DFT results

When cubic SiGe (110) on TiO₂ (112) (I4₁/amd) is calculated with r2SCAN+rVV10, the work of separation is 1.19 J/m², the shortest distance across is 1.65 Å and the interface dipole is -0.31 eV. When β-Ta₂N (10-10) on rhombohedral Ga₇Te₁₀ (01-12) is calculated with r2SCAN+rVV10 (remark: this method failed a lab check: work of separation), the work of separation is 2.24 J/m². We ran r2SCAN+rVV10 with HSE06 band edges on SnO₂ (110) (rutile type) covered by Fe (110) and found that its electron barrier is -0.35 eV. We ran r2SCAN on largely disordered La₃Cr on top of a-ZrO₂, with 2 interfacial O atoms per nm² (remark: a learned potential made the glass) and found that its work function of the parted electrode is 2.745 eV and its unrelaxed work of separation is 4.377 J/m². We ran r2SCAN on CoAl on top of 6H-SiC (0001) and found that its interface energy is 1.67 J/m². We ran r2SCAN+rVV10 on Cmc21 Ag5SbS4(010) on Fm-3m PbSe(111) and found that its work of separation is 0.32 J/m², its shortest distance across is 3.06 Å and its interface dipole is 0.66 eV. We ran r2SCAN on Be₃Mo on top of a-Al₂O₃ (remark: a learned potential made the glass; this method failed a lab check: effective work function on HfO₂) and found that its effective work function is 3.813 eV. We ran r2SCAN+rVV10 with HSE06 band edges on the orthorhombic FeP₂ (101)/cubic Ge (100) heterojunction and found that its valence offset (film less substrate) is -1.16 eV and its conduction offset (film less substrate) is -0.22 eV.